Calculated properties

r2SCAN predicts that Zr2N2Se (P-3m1) has an energy of formation of -1.88 eV/atom.
r2SCAN gives triclinic K₃AlZrBr₁₀ (P1) a volume of 37.1 Å³/atom.